Calculated properties

Compound & Case & Method & Remark & Mean energy of the Bi p level in the conduction band relative to the VBM [eV] & Bottom of the Bi p level in the conduction band (above the valence band edge) [eV] & top of the Bi p-like level in the CB relative to the VBM [eV] & Filling of the conduction-band Bi p level [%] & Share on Bi of the Bi p level in the conduction band [%] \\
\hline
β-Ga2O3 (C2/m) with substitutional Bi_Ga at a concentration of 3.2×10²¹ cm⁻³ (8.33% of Ga sites) & uncharged dopants in a regular array, each next to 6 oxygen atoms, r2SCAN lattice as before doping, SOC ignored & HSE06 on r2SCAN geometries & not checked against measurements & 7.38 & 6.71 & 8.01 & 0.0 & 32 \\